DFT-r2SCAN run on Ni2RhAl3 [#156] finished: bulk modulus B0 = 158 GPa
r²SCAN-L run on Sn2Si4C5Ge [Pmm2], at 5 GPa finished: DOS within ~0.4 eV of EF = 0.069 states/eV per atom
DD-r²SCANH run on BaGa4O7 [#31], +0.5% biaxial strain in the (001) plane finished: theoretical band gap Eg = 6.11 eV
MACE-MPA-0 (machine-learned potential) run on CdMg2SSe2 [#44] finished: bulk modulus B0 = 48 GPa